DFT results

Q: What does HSE06 give for KNaIn2Br4 in P2/m, monoclinic?
A: The ΔEf is -1.3 eV/atom.

Task: estimate the PBEsol result for Cd5PbSe4Te2 in P3m1, trigonal.
Answer: ΔEf -0.4 eV/atom

Q: What does optB88-vdW give for InGaI6 in C2, monoclinic?
A: The ΔEf is -0.8 eV/atom.

Q: What does PBEsol give for WPt2 in I4/mmm, tetragonal?
A: The ΔEf is -0.2 eV/atom.

Q: What does LDA give for Sr2OI2 in Ibam (remark: doubtful: it includes the strain energy of another functional's geometry)?
A: The ΔEf is -2.5 eV/atom.

Task: estimate the PBEsol result for AgLa2 in P4/mmm, tetragonal.
Answer: ΔEf -0.1 eV/atom

Q: What does HSE06+D3(BJ) give for Hf2TaVS4Se4 in C2/m, monoclinic?
A: The ΔEf is -1.4 eV/atom.

Q: What does SevenNet-0+D3(BJ) (machine-learned potential) give for SiGeO4 in Pnc2?
A: The ΔEf is -2.2 eV/atom.

Q: What does r2SCAN+SOC give for LiCuInAlTe2S2 in P1, triclinic?
A: The ΔEf is -0.8 eV/atom.

Task: estimate the SevenNet-0 (machine-learned potential) result for Ti4NiAg in Cmmm, orthorhombic.
Answer: ΔEf -0.2 eV/atom

Task: estimate the r²SCAN result for Mg3BeSTe3 in R3m, rhombohedral.
Answer: ΔEf -1.0 eV/atom

Q: What does PBEsol give for ZrTiGe in P-62m, hexagonal?
A: The ΔEf is -0.8 eV/atom.